TiCoBi (F-43m), on the lattice of ZrCoBi by PBEsol → largest spin moment on one atom 0.000 μB
TmMg (Pm-3m) by PW91 → largest spin moment on one atom 1.276 μB
PbVP2O8 (C2/c) by PBE+U → largest spin moment on one atom 1.030 μB
monoclinic K$_8$Cu$_3$Co$_2$O$_{10}$ (Cm, monoclinic) by PBE+U → largest spin moment on one atom 1.820 μB
MnC2O6 (P2_1/c, no. 14), under biaxial strain of -2.4% in the (001) plane by PBE+D3(BJ) → largest spin moment on one atom 2.892 μB, energy relative to the unstrained cell 1.421 meV/atom, mean in-plane stress, positive in tension -0.422 GPa
rhombohedral LaBiFe$_2$O$_6$ (R3, rhombohedral), +1.6% (0001) biaxial strain, out-of-plane dimension fixed by HSE06 → largest spin moment on one atom 4.060 μB
rhombohedral Ca$_7$NiIr$_2$O$_{12}$ (R32, rhombohedral) by r2SCAN → largest spin moment on one atom 1.590 μB
trigonal Tl$_2$Cr$_4$O$_9$ (P$\bar{3}$c1, trigonal) by r2SCAN → largest spin moment on one atom 2.920 μB